Calculated properties

Q: What does r2SCAN+rVV10 give for Y8GeTe3Se3 in R-3m?
A: The formation energy from the elements is -1.60 eV per atom.

Q: What does r2SCAN+rVV10 give for orthorhombic TlPdPaS₃ in Cmcm?
A: The formation energy from the elements is -1.27 eV per atom.

Q: What does r2SCAN give for rhombohedral RbBiBe₂F₈ in R32?
A: The formation energy from the elements is -3.11 eV per atom.

Task: estimate the r2SCAN+U result for weberite-type Na₂NiAlF₇.
Answer: formation energy from the elements -3.17 eV per atom

Task: estimate the r2SCAN result for monoclinic Mg₈Pt₂Ag in C2/m.
Answer: formation energy from the elements -0.41 eV per atom

Q: What does r2SCAN+rVV10 give for rhombohedral TlAgSr₂I₆ in R3?
A: The formation energy from the elements is -1.31 eV per atom.

Task: estimate the r2SCAN+rVV10 result for monoclinic CuAuTe₄ in P2/c.
Answer: formation energy from the elements -0.07 eV per atom

Q: What does r2SCAN+U give for rhombohedral NiFe(PO₄)₂ in R3?
A: The formation energy from the elements is -1.94 eV per atom.

Task: estimate the r2SCAN result for cubic Na₄Al₃Si₃O₁₂(BH₄) in P4̄3n.
Answer: formation energy from the elements -2.42 eV per atom

Task: estimate the r2SCAN result for Ag9Au4Zn11 in Cmmm.
Answer: formation energy from the elements -0.09 eV per atom

Q: What does r2SCAN+rVV10 give for cubic CsUSe₃ in Pm3̄m?
A: The formation energy from the elements is -1.48 eV per atom.

Q: What does r2SCAN give for monoclinic Ba₃IrIn₂ in C2/c?
A: The formation energy from the elements is -0.40 eV per atom.

Q: What does r2SCAN give for tetragonal Ca₃La₄ in I4/mmm?
A: The formation energy from the elements is 0.02 eV per atom.

Q: What does r2SCAN give for monoclinic La₃Y₂Pd₂ in C2/m?
A: The formation energy from the elements is -0.48 eV per atom.

Q: What does r2SCAN give for rhombohedral LiSc₂Cl₆ in R3?
A: The formation energy from the elements is -2.29 eV per atom.

Task: estimate the r2SCAN result for cubic Y₇Zr in Fm3̄m.
Answer: formation energy from the elements 0.12 eV per atom

Q: What does r2SCAN give for monoclinic Mn₃CoB₄ in Pm?
A: The formation energy from the elements is -0.39 eV per atom.

Task: estimate the r2SCAN result for rhombohedral Li₄DySc₃Se₈ in R3̄m.
Answer: formation energy from the elements -1.86 eV per atom

Q: What does r2SCAN give for hexagonal HfMnC in P6̄2m?
A: The formation energy from the elements is -0.25 eV per atom.

Q: What does r2SCAN give for monoclinic RbKCO₃ in C2/c?
A: The formation energy from the elements is -1.91 eV per atom.

Q: What does r2SCAN give for triclinic MnAu₄Zn₇ in P1̄?
A: The formation energy from the elements is -0.17 eV per atom.

Task: estimate the r2SCAN result for tetragonal AgBiF₄ in I4₁/amd.
Answer: formation energy from the elements -2.12 eV per atom

Task: estimate the r2SCAN result for orthorhombic Cs₂CuPdO₄ in Amm2.
Answer: formation energy from the elements -1.01 eV per atom

Task: estimate the r2SCAN+rVV10 result for tetragonal NaReO₂F₄ in P4̄2₁m.
Answer: formation energy from the elements -2.43 eV per atom